ZrTiTa2V4Ge4 (Pmm2), 2 + 2 superlattice; r2SCAN; mean distance from Zr to its 5 nearest neighbours: 2.717 Å